Computed values

Task: estimate the harmonic transition-state theory on r2SCAN+rVV10//rev-vdW-DF2 result for the dissociation of adsorbed CH3C(CH2)C(CH2)(CH3)O into adsorbed CH3C(CH2)(O)C(CH2)CH2 and H on Ru(10-11) (remark: the same calculation in rev-vdW-DF2 missed its lab check on barriers).
Answer: log10 k_fwd (s⁻¹) at 200 °C 10.1, log10 k_fwd (s⁻¹) at 300 °C 10.6, log10 k_fwd (s⁻¹) at 400 °C 11.0 and log10(k_rev/s⁻¹) at 300 °C, per site at unit coverages 4.5

Q: What does harmonic transition-state theory on optB88-vdW//rev-vdW-DF2 give for the dissociation of adsorbed BBr2 into adsorbed BBr and Br on Mo(321) (remark: the same calculation in rev-vdW-DF2 missed its lab check on barriers)?
A: The log10 k_fwd (s⁻¹) at 200 °C is 12.2, the log10 k_fwd (s⁻¹) at 300 °C is 12.3, the log10 k_fwd (s⁻¹) at 400 °C is 12.4 and the log10(k_rev/s⁻¹) at 300 °C, per site at unit coverages is -4.7.